| Compound | Space group | System | Theory | Remark | Result |
|---|---|---|---|---|---|
| amorphous HfO2 between TaN(001) electrodes with 4.8 more O per nm² | - | Hf atom (bonded to 7 O at 2.02 to 2.49 Å; 2.4 Å from the defect's centre; 3.0 Å into the amorphous HfO2 from the electrode's outer plane) at an O vacancy (2.0 Å into the amorphous HfO2 from the electrode's outer plane) in a stack | LAK ΔSCF on r2SCAN geometries | atoms' shifts narrowly missed their lab check; one small model of the interface; the stack has a lower, rebuilt form; includes a wider rearrangement of the stack; atoms move off their sites; a lower structure may be missing; without the defect, a final state screened by an electron from the metal, up to 1 eV under the poorly screened one; a final state screened by an electron from the metal, up to 1 eV under the poorly screened one; the frozen core made Hf's shifts 21% too large in test molecules | Hf 4f binding energy shift with respect to the same atom without the defect 0.07 eV |
| AlN(10-10) with all Al on-top sites singly occupied by NH₂ and all N on-top sites by H | - | band of the N-H stretch of weakly hydrogen-bonded NH bonded to three Al (2 modes per cell) at the reacting site before the step N-H* + HfCl4 → N-HfCl3* + HCl, 0.9 nm² cell | rev-vdW-DF2 | not checked against measurements | IR intensity per cell from the dynamic dipole normal to the surface 36 km/mol |
| fifth intermediate in the aqueous cleavage of the Si-N bond of Si(NH2)2F-NHSiH3 (a cluster model of silicon nitride) by acid hydrolysis with H3O⁺ | - | 3 further explicit waters, etchant at 1 mol/L, associative path; at this point: adduct | B3LYP-D4/C-PCM | - | Si–N_LG distance (LG: leaving group) 1.962 Å |
| Mo5 cluster on a (0001)-oriented α-Al₂O₃ substrate fluorinated to a surface density of 15.3 bridging F/nm² | - | lowest form found, unreacted with the surface | r2SCAN+rVV10 | this method missed its lab check; rests on an intact structure that is metastable against reacting with the surface | energy released per atom when isolated adatoms aggregate into the cluster (positive if exothermic) 2.19 eV; dissociation energy for loss of one atom as an isolated adatom 3.51 eV; E_form per atom (vs. bulk metal) 3.65 eV; per-atom atomization energy of the supported cluster, to free atoms and the bare surface 2.34 eV; energy to split into supported clusters of 3 and 2 atoms 4.31 eV |
| methylated amorphous SiO₂ with 2.8 Si-CH₃/nm² and 1.4 OH/nm² (model of SiOCH) | - | reaction benzotriazole → C6H4N3* + H* (by N-H scission, opening one of the surface's Si-O bonds), 1.45 nm² cell, gas at 10 Pa | transition-state theory on optB88-vdW//r2SCAN+rVV10 | r2SCAN+rVV10 missed its lab check on sticking probabilities; one patch of a glass that a learned potential made; the product can fall back, so it assumes a further step that takes 1 s; the slab may have a lower form; with estimated vibrations | log10 of net reaction events per site per second at 150 °C, disregarding competing reactions -22.7; log10 of net reaction events per site per second at 250 °C, disregarding competing reactions -21.2; log10 of net reaction events per site per second at 350 °C, disregarding competing reactions -20.2; log10 of net reaction events per site per second at 450 °C, disregarding competing reactions -19.5 |
| free pair of neutral rubidium and tungsten atoms | - | lowest electronic state found, spin-unrestricted | scalar-relativistic r2SCAN | - | twice the total spin projection (2S_z) at 0.8 Å 1; twice the total spin projection (2S_z) at 0.9 Å 1; twice the total spin projection (2S_z) at 1 Å 3; twice the total spin projection (2S_z) at 1.1 Å 1; twice the total spin projection (2S_z) at 1.2 Å 1; twice the total spin projection (2S_z) at 1.3 Å 3 |
| CuF* → Cu* + F* on Cu(111) | - | - | r2SCAN+rVV10//rev-vdW-DF2 | this method puts whole depositions too far uphill | ΔE_rxn (species adsorbed separately) -0.02 eV |
| tungsten | No. 229 | in shear on (110) along [1-11], other stresses relaxed | DFT-r2SCAN | - | interatomic distance of the W-W neighbours stretched most by the load at 17.5% strain in shear 3.425 Å; interatomic distance of the W-W neighbours stretched most by the load at 21% strain in shear 3.492 Å |
| reaction SiI4* → SiI3* + I* on Si-terminated ZrSi2(021) (axes c < a < b) | - | - | harmonic transition-state theory on RPBE//rev-vdW-DF2 | the barrier may be far too high, as the path may not begin at the reactant's lowest pose; it probably has a faster way to split; no saddle, as the path falls straight to the products | decadic logarithm of the forward rate coefficient in s⁻¹ at 200 °C 11.4; decadic logarithm of the forward rate coefficient in s⁻¹ at 300 °C 11.6; decadic logarithm of the forward rate coefficient in s⁻¹ at 400 °C 11.8; log10 of the reverse rate coefficient in s⁻¹ per surface site at 300 °C, for unit coverages of the reacting species 1.4; base-10 logarithm of the reactive sticking coefficient at 300 °C -6.4 |
| β-gallia | - | pair made of the oxygen self-interstitial and the oxygen self-interstitial, charge +2, on the O site with 3 Ga at 1.84 to 1.94 Å, atom: O with 2 O at 1.42 to 1.44 Å and 1 Ga at 2.15 Å, part of the defect | r2SCAN ΔSCF | such values missed their lab check | O 1s initial-state CLS vs. site-averaged O in the defect-free host 6.03 eV |
| clean (0001) surface of ruthenium | - | bis(ethylcyclopentadienyl)ruthenium adsorbed on a full inhibitor layer of methanethiol (bound by MeSH → CH3S* + ½ H2; 6.3 per nm²), less one molecule per cell,, 1.57 nm² cell | r2SCAN+rVV10 | not checked against measurements | adsorption energy of the intact molecule, negative when bound -0.83 eV |
| gallium(III) nitride | - | magnesium in an interstitial position, charge +2 | DFT-PBEsol | - | on-site spring constant k_min of magnesium in the most compliant direction 12.2 eV/Å²; intermediate principal value of the onsite force-constant tensor Φ_ii of the magnesium atom 17.9 eV/Å²; on-site force constant of Mg along the stiffest direction 17.9 eV/Å² |
| reduced-density amorphous InGaZnO₄ (ρ = 5.53 g cm⁻³) | - | O atom (bonded to 2 In and 1 Ga; 2.79 Å from the defect) at interstitial H (charge -1; as H on metal; nearest metals In at 1.7 Å, Ga at 2.9 Å, In at 2.9 Å, Ga at 3.4 Å and Ga at 3.5 Å) | DFT-r2SCAN | not checked against measurements; a learned potential made the glass; usually not the lowest form at this charge; includes a lasting rearrangement of the glass; without the cell's charged background, about 0.2 eV higher per unit of positive charge; with the core hole its sign may differ | O 1s binding energy shift in the initial-state approximation, relative to the O mean in the pristine film -0.04 eV; O 1s binding energy shift in the initial-state approximation, relative to the same atom without the defect 0.02 eV |
| polar orthorhombic (Pca21) Hf0.5Zr0.5O2 with Lu on 12.5% of the cation sites and Nb on 12.5% of the cation sites | - | stress-free, one quasi-random Hf12Zr12Lu4Nb4O64 cell, single domain, axis 1 the long one and 3 along the polarization as counted from fluorite | r2SCAN+rVV10 | not checked against measurements | piezoelectric tensor element e33 -1.61 C/m2; piezoelectric tensor element e31 -2.05 C/m2; piezoelectric tensor element e32 -1.81 C/m2; piezoelectric tensor element e15 -0.31 C/m2; piezoelectric tensor element e24 0.76 C/m2 |
| dissociation of adsorbed CH₃CH(CH₃)NCHCHNC(CH₂)CH₃ into adsorbed CH₃CH(CH₃)NCHCNC(CH₂)CH₃ and an adsorbed H atom on Ni-terminated δ-Ni₂Si(100) (axes b < a < c) | - | - | r2SCAN+rVV10//rev-vdW-DF2 | the same calculation in rev-vdW-DF2 missed its lab check | activation energy from the adsorbed reactant 0.99 eV; TS energy vs. gas-phase reactant -2.56 eV |
| clean (110) surface of molybdenum | - | reaction SiMe2(NMe2)2 → C6H17N2Si* + H* (by C-H scission; SiMe2(NMe2)2 = bis(dimethylamino)dimethylsilane), 1.12 nm² cell | optB88-vdW//r2SCAN+rVV10 | not checked against measurements | energy of the adsorbed products relative to the separated reactants, with surface annealing -2.37 eV |